First-principles data

When HfSiO4 in Pnc2 (on the lattice of SiGeO4) is calculated with HSE, the calculated minimum direct energy gap is 6.893 eV.
We ran HSE on rhombohedral Mg₂Zn₃S₂Se₃ in R3m, no. 160 and found that its calculated minimum direct energy gap is 2.757 eV.
We ran HSE on rhombohedral CdZn₄S₂Te₃ in R3m, no. 160 ((10-10) biaxial strain, ε = +0.8%) and found that its calculated minimum direct energy gap is 1.258 eV, its E(ε) − E(0) is 1.004 meV per atom and its average of the two in-plane principal stresses (tension taken as positive) is 0.756 GPa.
When tetragonal BeCN₂ in I-42d, no. 122 (at 6 GPa) is calculated with HSE, the calculated minimum direct energy gap is 5.753 eV.
We ran M05-2X on monoclinic lanthanum gold selenide (LaAuSe₂) in C2/m, no. 12 and found that its calculated minimum direct energy gap is 4.474 eV.
When tetragonal magnesium zinc tin antimonide (MgZnSn₂Sb₄) in I-4, no. 82 (at 4.5 GPa) is calculated with HSE, the calculated minimum direct energy gap is 1.050 eV.
We ran HSE on tetragonal silver calcium tin selenide (Ag₂CaSnSe₄) in I-42m, no. 121 and found that its calculated minimum direct energy gap is 1.578 eV and its m_h* (harmonic average over directions) is 0.460 m_e.
When Ca3Cu2Zn2P4 in P-3m1 (-4.5% uniaxial strain along [0001]) is calculated with HSE, the calculated minimum direct energy gap is 0.960 eV.
When tetragonal cadmium mercury telluride (Cd₃Hg₂Te₅) in I-4m2, no. 119 is calculated with HSE, the calculated minimum direct energy gap is 0.784 eV.
We ran DSH on rhombohedral B₄PAsSb₂ in R3m, no. 160 and found that its calculated minimum direct energy gap is 1.998 eV.
When monoclinic BiAsTe₂S in P2/m, no. 10 (at the lattice parameters of BiSbTe₂S) is calculated with r2SCAN+D3(BJ), the calculated minimum direct energy gap is 0.446 eV.
We ran AK13 on orthorhombic Mg₂OS in Pmmn, no. 59 ((001) biaxial strain, ε = -0.8%) and found that its calculated minimum direct energy gap is 4.910 eV.
We ran HSE12s on ZnHg3Se4 in Amm2 and found that its calculated minimum direct energy gap is 0.410 eV.
We ran rSCAN on triclinic calcium gold fluoride (CaAuF₅) in P-1, no. 2 (+1% biaxial strain parallel to (001), zero out-of-plane strain) and found that its calculated minimum direct energy gap is 2.918 eV.
We ran LDA on trigonal strontium magnesium nitride (SrMg₂N₂) in P-3m1, no. 164 (uniaxially strained by +0.75% along [1-100]) and found that its calculated minimum direct energy gap is 1.806 eV.
We ran HSE on tetragonal yttrium oxytelluride in I4/mmm, no. 139 ((110) biaxial strain, ε = +0.8%) and found that its calculated minimum direct energy gap is 3.061 eV.